First-principles data

* Ag2ZnPbS4 in I-4, -0.5% biaxial strain in the (001) plane: r2SCAN meta-GGA (remark: doubtful: the gap is so narrow that the bands may be crossed or inverted) computed min. direct gap 0.030 eV
* MgCd₂Zn₂S₅ in No. 44, +0.5% biaxial strain parallel to (001): HSE06 hybrid DFT computed min. direct gap 2.757 eV, energy difference ΔE with respect to the unstrained lattice 0.234 meV per atom, average of the two in-plane principal stresses (tension taken as positive) 0.328 GPa
* KLiSe in No. 129, at p = 4.5 GPa: GW (G0W0@PBEsol) computed min. direct gap 4.846 eV
* Al₂O₃ in No. 160, -1.2% biaxial strain parallel to (10-10): rMS-RPBEl computed min. direct gap 4.569 eV; vs expt.: unstrained Al2O3 (α, R-3c): band gap 8.8 eV (direct)